compound	symmetry	case	method	remark	result
monoclinic ZrO2	P21/c	N on O's site next to Y on Zr's site, charge -1, spin 1/2, on the O site with 4 Zr at a mean 2.21 Å, about C1 symmetry, nucleus: N with 3 Zr at 2.17 to 2.25 Å and 1 Y at 2.46 Å, part of the defect and with the most spin	HSE06	this charge is never the stable one	p-orbital spin population in the atom's PAW sphere 0.516 electrons
aqueous conversion of [Mn(C2H3O2)(OH)(H2O)4] (distorted octahedral, sextet, ligand bound by 1 carboxyl O) to [Mn(C2H3O2)(OH)(H2O)3] (octahedral, sextet, ligand bound by 2 carboxyl O)	-	balanced by liquid water; ligand, in any protonation state: acetate	ωB97M-V/SMD//B3LYP-D4 with no outer waters	not checked against measurements	standard Gibbs energy difference (products − reactants) at 25 °C -14.6 kJ/mol
α-aluminum oxide	R-3c	complex formed by nitrogen at the oxygen position and zirconium at the aluminum position (NO–ZrAl), charge -1, spin 1/2, about C1 symmetry, nucleus: Al with 6 O at 1.81 to 1.99 Å, 3.58 Å from the atom with the most spin	PBEsol on HSE06 geometries	the isotropic part lacks core polarization	a_iso(²⁷Al) 24.7 MHz; axial part b of the aluminum-27 hyperfine interaction (A∥ = A_iso + 2b) 0.78 MHz
La at the Mo/α-Al₂O₃ coincidence phase boundary, (110) plane of Mo against the Al-terminated (0001) plane of α-Al₂O₃	-	area per solute 0.77 nm², supercell with 11:4 surface cells, rotation angle 7.1°, in-plane strains in Al₂O₃ of 2.4% and -3.9%	GGA-PBEsol	not checked against measurements; an idealized interface, with no sites tried inside the Al2O3; the cell's two interfaces act on each other across the thin layer; a lower, rearranged form isn't counted	lowest segregation energy, referenced to a substitutional site in bulk Mo (negative values favour segregation) -3.25 eV
ordered ZnSe₀.₂₅S₀.₇₅	P-43m	lead at the zinc position (PbZn), alloy with an ordered atomic arrangement	HSE06	-	Pb–S nearest-neighbour bond length for charge +2 2.50 Å; Pb off-site displacement, q = +2 0.06 Å; Pb–S nearest-neighbour bond length for charge +1 2.64 Å; Pb off-site displacement, q = +1 0.02 Å; Pb–S nearest-neighbour bond length for charge 0 2.73 Å; Pb off-site displacement, q = 0 0.29 Å
gaseous H2CS	-	name: thioformaldehyde	G0W0@ωB97X-D3(BJ)//ωB97X-D3(BJ)	not checked against measurements	binding energy of occupied level 6, counted from the highest, with levels of like energy grouped 25.2 eV
ditantalum nitride	P-31m	interstitial indium (Inᵢ) diffusion	optB86b-vdW on r2SCAN geometries	not checked against measurements	in-plane migration barrier, (001) plane 1.37 eV; upper bound on the 3D migration barrier 3.14 eV; formation energy of the highest transition state for In migration, referenced to bulk In 10.32 eV
alpha-quartz SiO2	P3221	Hf on Si's site next to Hf on Si's site, charge +1, spin 1/2, about C1 symmetry, nucleus: O with 2 Hf at 2.08 to 2.14 Å, with the most spin	PBEsol on HSE06 geometries	-	Fermi contact hyperfine coupling a_iso of ¹⁷O -22.0 MHz; A_dip(¹⁷O) (A∥ = A_iso + 2A_dip) -101 MHz; quadrupolar coupling constant χ of oxygen-17 -11.3 MHz; Voronoi spin population of the atom 0.699 electrons